Nb3NiBiPb3O13 (P1, No. 1)
functional: DFT (r2SCAN)
mass density: 7.63 g/cm³
signed distance to the hull of all other phases (positive above): 29 meV/atom
atomization energy per atom: 5.53 eV per atom

RhO2 (Pbcn, No. 60)
functional: r2SCAN+rVV10
Ep,mid/Ep,max of the three principal plasma energies: 0.91
solar-weighted absorptance of a planar surface: 62 %
visible light transmission (VLT) at 10 nm film thickness: 45 %
localised surface plasmon Q factor (−ε1/ε2) for 1550 nm light: 0.03
R(1550 nm): 58 %
reflectance contrast between polarisations at 1550 nm: 17 points

ordered GaSb0.75P0.25 (I-42m, No. 121)
functional: hybrid DFT (HSE06)
calculated smallest direct gap: 1.05 eV

CoAlB2O6 (R-3, No. 148)
functional: DD-r2SCANH
DD-r2SCANH minimum direct gap minus fundamental gap: 0.14 eV

PbPa2C (P-3m1, No. 164)
functional: DFT (r2SCAN)
K0: 91 GPa

Cs2Ge2Te5 (P213, No. 198)
functional: r2SCAN+rVV10
volume: 42.6 Å³ per atom

AlLiSiTe4 (Pm, No. 6)
functional: r2SCAN+rVV10
mass density: 4.46 g/cm³
signed distance to the hull of all other phases (positive above): 77 meV/atom
atomization energy per atom: 3.32 eV per atom

Sn4MgTe5 (I4/m, No. 87)
functional: r2SCAN+rVV10
K0: 46 GPa